Calculated properties

When CaTiIrO6 (calcium titanium iridium oxide) (#163) is calculated with r2SCAN, the mean Ir spin moment together with the spin it induces in its surroundings is 2.84 Bohr magnetons.
When BaTiCuAs2 (barium titanium copper arsenide) (#119) is calculated with r2SCAN, the mean Ti spin moment together with the spin it induces in its surroundings is 0.82 Bohr magnetons.
When FeBa2SbO6 (#225) is calculated with r2SCAN, the mean Fe spin moment together with the spin it induces in its surroundings is 4.91 Bohr magnetons.
When Fe(NO3)3·5H2O (P-1) is calculated with r²SCAN+U+rVV10, the mean Fe spin moment together with the spin it induces in its surroundings is 5 Bohr magnetons.